Simulation summary

HSE06 (partly with r2SCAN force constants) + T-matrix and Boltzmann transport predicts that Mn_Ga in beta-Ga2O3 (space group C2/m, no. 12) (octahedral Ga site, neutral, 4 unpaired electrons, 1×10²⁰ cm⁻³, T = 300 K, RTA) (remark: the same calculation in r2SCAN missed its lab check; leaves out scattering by the defect's spin or reorientation) has a frequency below which phonons carry 50% of the heat of 2.2 THz and a phonon mean free path at 50% cumulative thermal conductivity of 74 nm.

r2SCAN + T-matrix and Boltzmann transport gives Y_Si in 3C-SiC (space group F-43m, no. 216) (uncharged, spin moment 1 μB per defect, 1e20 defects per cm³, 300 K, single-mode relaxation time approximation) (remark: this method missed its lab check; leaves out scattering by the defect's spin or reorientation; may not be converged in the phonon mesh) a frequency below which phonons carry 50% of the heat of 2.1 THz and a phonon mean free path at 50% cumulative thermal conductivity of 1100 nm.

HSE06 (partly with r2SCAN force constants) + T-matrix and Boltzmann transport predicts that C_i in cubic BN (net charge -1, 1 unpaired e⁻, 1E20 defects/cc, temperature 300 K, relaxation-time approx., free-carrier scattering omitted) (remark: the same calculation in r2SCAN missed its lab check on dopants that give free carriers; the defect's scattering is probably a little low; leaves out scattering by the defect's spin or reorientation; from a small supercell, whose images affect the defect strongly) has a frequency below which phonons carry 50% of the heat of 6.2 THz and a phonon mean free path at 50% cumulative thermal conductivity of 490 nm.

PBEsol (partly with r2SCAN force constants) + T-matrix and Boltzmann transport gives Co_Zn in ZnInGaO4 (space group R3m, no. 160) (RTA solution at 300 K, ordered approximant, uncharged defects at 1 x 10^20/cm3, 3 unpaired e⁻ per defect) (remark: the same calculation in r2SCAN missed its lab check; leaves out scattering by the defect's spin or reorientation; the real, disordered material conducts heat much less well; sensitive to a small gap between the defect's levels) a frequency below which phonons carry 50% of the heat of 1.7 THz and a phonon mean free path at 50% cumulative thermal conductivity of 160 nm.

HSE06 (partly with r2SCAN force constants) + T-matrix and Boltzmann transport predicts that Pd on Al's site in wurtzite AlN (space group P63mc) (charge -3, no free-carrier scattering, 1e20 defects/cm³, 300 K, relaxation-time approximation) (remark: the same calculation in r2SCAN missed its lab check on dopants that give free carriers; the defect's scattering is probably a little low; from a small supercell, whose images affect the defect strongly; rough, as an atom is too loosely held to be harmonic) has a frequency below which phonons carry 50% of the heat of 4.5 THz and a phonon mean free path at 50% cumulative thermal conductivity of 110 nm.

PBEsol (partly with r2SCAN force constants) + T-matrix and Boltzmann transport predicts that Rh_Si in diamond cubic Si (space group Fd-3m, no. 227) (uncharged, spin moment 1 μB per defect, 1e20 defects per cm³, 300 K, single-mode relaxation time approximation) (remark: the same calculation in r2SCAN missed its lab check; leaves out scattering by the defect's spin or reorientation; rough, as its electronic state depends on the k-points) has a frequency below which phonons carry 50% of the heat of 2.9 THz and a phonon mean free path at 50% cumulative thermal conductivity of 86 nm.

PBEsol (partly with r2SCAN force constants) + T-matrix and Boltzmann transport gives Fe_i in tetragonal rutile SnO2 (defect charge +2, spin moment 4 μB, concentration 1·10²⁰ cm⁻³, RTA solution at T = 300 K, neglecting scattering by free electrons and holes) (remark: the same calculation in r2SCAN missed its lab check on dopants that give free carriers; the defect's scattering is probably a little low; leaves out scattering by the defect's spin or reorientation) a frequency below which phonons carry 50% of the heat of 2.4 THz and a phonon mean free path at 50% cumulative thermal conductivity of 62 nm.

HSE06 (partly with r2SCAN force constants) + T-matrix and Boltzmann transport predicts that interstitial P in cubic BAs (space group F-43m) (charge +1, no free-carrier scattering, 1e20 defects/cm³, 300 K, relaxation-time approximation) (remark: the same calculation in r2SCAN missed its lab check on dopants that give free carriers; from a small supercell, whose images affect the defect strongly) has a frequency below which phonons carry 50% of the heat of 4.5 THz and a phonon mean free path at 50% cumulative thermal conductivity of 96 nm.

r2SCAN + T-matrix and Boltzmann transport predicts that vanadium incorporated on the Zn sublattice in B4 ZnO (defect charge +1, spin moment 2 μB, concentration 1·10²⁰ cm⁻³, RTA solution at T = 300 K, neglecting scattering by free electrons and holes) (remark: this method missed its lab check on dopants that give free carriers; the defect's scattering is probably a little low; leaves out scattering by the defect's spin or reorientation) has a frequency below which phonons carry 50% of the heat of 2.2 THz and a phonon mean free path at 50% cumulative thermal conductivity of 110 nm.

r2SCAN + T-matrix and Boltzmann transport predicts that a Bi dopant on an Al site in alpha-aluminum(III) oxide (space group R-3c, no. 167) (q = +2, defect density 1×10²⁰ cm⁻³, RTA at 300 K, without phonon-carrier scattering) (remark: this method missed its lab check on dopants that give free carriers; the defect's scattering is probably a little low; may not be converged in the phonon mesh) has a frequency below which phonons carry 50% of the heat of 5.5 THz and a phonon mean free path at 50% cumulative thermal conductivity of 26 nm.

PBEsol (partly with r2SCAN force constants) + T-matrix and Boltzmann transport gives Mg on Hf's site in monoclinic HfO2 (space group P21/c) (charge +1, 1 unpaired electron, no free-carrier scattering, 1e20 defects/cm³, 300 K, relaxation-time approximation) (remark: the same calculation in r2SCAN missed its lab check on dopants that give free carriers; the defect's scattering is probably a little low; leaves out scattering by the defect's spin or reorientation; the host's anharmonic force constants fit less well than usual; rough, as a distortion around the defect is nearly unstable) a frequency below which phonons carry 50% of the heat of 2.4 THz and a phonon mean free path at 50% cumulative thermal conductivity of 15 nm.

r2SCAN + T-matrix and Boltzmann transport gives Si_Zr in baddeleyite (ZrO2) (neutral charge state, relaxed off-site Si, defect density 1e20 cm^-3, relaxation time approximation at 300 K) (remark: this method missed its lab check; the host's anharmonic force constants fit less well than usual) a frequency below which phonons carry 50% of the heat of 2.6 THz and a phonon mean free path at 50% cumulative thermal conductivity of 23 nm.

PBEsol (partly with r2SCAN force constants) + T-matrix and Boltzmann transport predicts that interstitial Zn in zinc-blende GaSb (space group F-43m) (neutral, 1e20 defects/cm³, 300 K, relaxation-time approximation) (remark: the same calculation in r2SCAN missed its lab check; from a small supercell, whose images affect the defect strongly; the host's gap nearly or wholly closes in this functional) has a frequency below which phonons carry 50% of the heat of 0.94 THz and a phonon mean free path at 50% cumulative thermal conductivity of 320 nm.

r2SCAN + T-matrix and Boltzmann transport gives C_Zn in zinc-blende ZnSe (space group F-43m, no. 216) (defect charge q = 0, n_def = 1 × 10^20 cm^-3, T = 300 K, RTA solution) (remark: this method missed its lab check) a frequency below which phonons carry 50% of the heat of 1.5 THz and a phonon mean free path at 50% cumulative thermal conductivity of 52 nm.